First-principles data

* diamond cubic elemental silicon (Fd3̄m), Ni-In pair (Niᵢ–In_Si), charge 0, spin 1/2, about Cs symmetry, nucleus: Si with 1 Ni at 2.27 Å and 4 Si at 2.34 to 2.45 Å, 2.27 Å from the atom with the most spin: r2SCAN on HSE06 geometries local spin population from Voronoi analysis 0.063 electrons
* m-zirconium oxide, C-C pair (C_O–C_O), charge -1, spin 1/2, on the O site with 4 Zr at a mean 2.21 Å and the O site with 3 Zr at a mean 2.09 Å, about C1 symmetry, nucleus: Zr with 5 O at 2.04 to 2.51 Å and 2 C at 2.14 to 2.18 Å, 2.18 Å from the atom with the most spin: PBEsol on HSE06 geometries (remark: this charge is never the stable one) local spin population from Voronoi analysis 0.023 electrons
* HfSiO₄ (hafnium(IV) silicate) (I4₁/amd), N-B pair (N_O–B_Si), charge +3, spin 1/2, about C1 symmetry, nucleus: Hf with 8 O at 2.00 to 2.43 Å, 3.32 Å from the atom with the most spin: HSE06 local spin population from Voronoi analysis 0.014 electrons, s-projected spin magnetization within the atom's PAW sphere 0.001 electrons, net p-electron spin within the atom's projector augmented-wave sphere 0.002 electrons, d-orbital spin population in the atom's PAW sphere 0.010 electrons
* zinc-blende gallium monoarsenide, Co in an interstitial position (Coᵢ), charge +1, spin 1, about Td symmetry, nucleus: Ga with 4 As at 2.45 to 2.46 Å, 8.39 Å from the atom with the most spin, mean of 24 alike: DD-PBE0 on HSE06 geometries local spin population from Voronoi analysis 0.001 electrons
* monoclinic hafnium dioxide, H-W pair (Hᵢ–W_Hf), charge +1, spin 1, about C1 symmetry, nucleus: Hf with 7 O at 2.03 to 2.27 Å, 3.45 Å from the atom with the most spin: r2SCAN on HSE06 geometries local spin population from Voronoi analysis 0.004 electrons
* zinc-blende gallium monophosphide (F4̄3m), Zr-on-Ga substitution (Zr_Ga), charge -1, spin 1, about Td symmetry, nucleus: Ga with 4 P at 2.36 Å, 6.69 Å from the atom with the most spin, mean of 12 alike: r2SCAN on HSE06 geometries local spin population from Voronoi analysis 0.001 electrons
* HfZrO4 (Pc), N on O's site next to Ti on Hf's site, polar orthorhombic phase, Hf and Zr in alternate (001) planes, charge 0, spin 1/2, on the O site with 2 Hf and 1 Zr at a mean 2.11 Å, about C1 symmetry, nucleus: Hf with 6 O at 2.03 to 2.27 Å and 1 N at 2.26 Å, 2.26 Å from the atom with the most spin: DD-PBE0 on HSE06 geometries (remark: this charge is never the stable one) local spin population from Voronoi analysis -0.006 electrons
* alpha-Al2O3 (R-3c), interstitial Ru, charge 0, spin 1, about S6 symmetry, nucleus: Ru with 2 Al at 2.20 Å and 6 O at 2.22 Å, part of the defect and with the most spin: HSE06 (remark: the ground state is unsure) local spin population from Voronoi analysis 1.605 electrons, s-projected spin magnetization within the atom's PAW sphere 0.001 electrons, net p-electron spin within the atom's projector augmented-wave sphere -0.002 electrons, d-orbital spin population in the atom's PAW sphere 1.590 electrons
* rutile tin(IV) oxide, Zn-Ta pair (Zn_Sn–Ta_Sn), charge 0, spin 1/2, about Cs symmetry, nucleus: Sn with 6 O at 2.01 to 2.08 Å, 4.7 Å from the atom with the most spin: PBEsol on HSE06 geometries local spin population from Voronoi analysis -0.001 electrons
* β-Si3N4 (P63/m), Tc on Si's site, charge +2, spin 1/2, about Cs symmetry, nucleus: Si with 4 N at 1.70 to 1.81 Å, 3.09 Å from the atom with the most spin, mean of 2 alike: HSE06 local spin population from Voronoi analysis 0.008 electrons, s-projected spin magnetization within the atom's PAW sphere 0.002 electrons, net p-electron spin within the atom's projector augmented-wave sphere 0.004 electrons, d-orbital spin population in the atom's PAW sphere 0.001 electrons
* diamond-cubic germanium (Fd3̄m), H-C pair (Hᵢ–C_Ge), at the measured lattice, charge 0, spin 1/2, about C3v symmetry, nucleus: Ge with 1 H at 2.17 Å and 3 Ge at 2.41 to 2.42 Å, with the most spin: DD-PBE0 on HSE06 geometries local spin population from Voronoi analysis 0.387 electrons
* 3C-carborundum (F4̄3m), Fe-on-Si substitution (Fe_Si), 3C polytype, charge +1, spin 1/2, about D2d symmetry, nucleus: Fe with 4 C at 1.89 to 1.90 Å, part of the defect and with the most spin: r2SCAN on HSE06 geometries (remark: the ground state is unsure; may be spin-contaminated) local spin population from Voronoi analysis 1.206 electrons